Calculated properties

RPBE//rev-vdW-DF2 gives CHCC(ads) → CH(ads) + C2(ads) on Co(0001) an activation barrier from the adsorbed reactant of 1.09 eV.
optB88-vdW//rev-vdW-DF2 gives the reaction SiHI2* → SiI2* + H* on Si-terminated C54-TiSi2(111) (remark: the same calculation in rev-vdW-DF2 missed its lab check) an activation barrier from the adsorbed reactant of 0.32 eV.
optB88-vdW//rev-vdW-DF2 predicts that the reaction CH3C(O)CHO* → CH3C(O)CO* + H* on Cu(111) (remark: the same calculation in rev-vdW-DF2 missed its lab check) has an activation barrier from the adsorbed reactant of 1.12 eV and an energy of the transition state relative to the gas-phase reactant of -0.05 eV.
RPBE//rev-vdW-DF2 predicts that the reaction Ru(PhEt)(chd)* → Ru(cyclo[C(CHCH3)CHCHCHCHCH])(chd)* + H* on Ru(10-11) (PhEt: ethylbenzene, chd: 1,3-cyclohexadiene) has an activation barrier from the adsorbed reactant of 0.86 eV and an energy of the transition state relative to the gas-phase reactant of 0.81 eV.
rev-vdW-DF2 gives the reaction CH2NH2* → CH2* + NH2* on Mo/Si-terminated tetragonal MoSi2(110) (remark: this method missed its lab check) an activation barrier from the adsorbed reactant of 1.19 eV.
rev-vdW-DF2 predicts that dissociation of adsorbed Co(CH$_2$CHCH$_2$) into Co(CH$_2$CHCH)* and H* on Si-terminated CoSi$_2$(111) (remark: this method missed its lab check) has an activation barrier from the adsorbed reactant of 1.24 eV.
optB88-vdW//rev-vdW-DF2 predicts that the reaction AlCpI* → Al(Cp)* + I* on Al/Rh-terminated RhAl(110) (remark: the same calculation in rev-vdW-DF2 missed its lab check; the barrier may be far too high, as the path may not begin at the reactant's lowest pose) has an activation barrier from the adsorbed reactant of 0.30 eV.
RPBE//rev-vdW-DF2 gives the reaction Al(iPr-amd)Cl2* → Al(iPr-amd)Cl* + Cl* on Al/Co-terminated CoAl(110) (iPr-amd: N,N'-diisopropylacetamidinate) (remark: the program warned about an electronic state; the reactant is unbound in this method, so this means little) an activation barrier from the adsorbed reactant of 0.06 eV.